First-principles data

the gas-phase reaction Ga(NEtMe)3 + H2S → Ga(NEtMe)2(SH) + HNEtMe
functional: CCSD(T)//PBE0-D3(BJ)
remark: not checked against measurements
reaction enthalpy change, ΔH_rxn (298 K): -58.1 kJ/mol